HSE06-D3(BJ)//r²SCAN+rVV10 predicts that the etch step (*N)2TiF2 + HF(g) + H2O(g) → (*N)TiF3 + *NH + H2O(g) (HF breaking the Ti-N back bond, with H2O as the proton's relay; once the site has reacted with 1 HF; Ti in place of the reacting Si atom; the site also has a dative bond to *NH2) on β-Si3N4(0001) terminated with 6.0 NH2/nm² and 6.0 NH/nm² (surface area of 1.50 nm² per cell) (remark: not checked against measurements; a proton is already shared or passed in the adsorbed state) has an E_ads of both molecules together before reaction (negative if bound) of -1.29 eV.
RPBE//r²SCAN+rVV10 gives the etch step (*O)3SiF + HF(g) + NH3(g) → (*O)2SiF2 + *OH + NH3(g) (HF breaking the Si-O back bond, with NH3 as the proton's relay) on α-quartz SiO2(10-10) with 7.6 vicinal silanols per nm² (1.31 nm² cell) (remark: not checked against measurements; a proton is already shared or passed in the adsorbed state; the reference surface relaxed to a lower form) an energy of co-adsorption of both molecules prior to reaction (exothermic negative) of -1.26 eV.
r²SCAN+rVV10 predicts that the etch step (*N)(*O)2Si(OH) + H2O(g) + H2O(g) → (*O)2Si(OH)2 + *NH + H2O(g) (H2O breaking the Si-N back bond, with a second H2O as the proton's relay) on amorphous Si2N2O with 1.7 NH2, 3.4 OH and 3.4 NH per nm² (at the Si that starts bonded to O at 1.62, O at 1.63, O at 1.63 and N at 1.71 Å, whose 1.71 Å bond breaks, 1.18 nm² cell) (remark: not checked against measurements; one patch of a glass that a learned potential made; one site of one small amorphous model; the surface is metastable, as it has a lower form) has an energy of co-adsorption of both molecules prior to reaction (exothermic negative) of -1.61 eV and a reaction energy from separated reactants to separated products at the most favorable site found of -0.48 eV.